Calculated properties

* CaNi4O8 (space group R-3m), +1.5% (0001) biaxial strain: LDA net spin moment 0.14 μB per atom
* MoCoRh5In (space group Pmmm): PBEsol+SOC net spin moment 0.10 μB per atom
* CrSnO2 (space group P63/mmc), -0.75% (11-20) biaxial strain: PBEsol net spin moment 0.73 μB per atom
* Nd2Ni2Ga (space group Immm): PBEsol net spin moment 1.37 μB per atom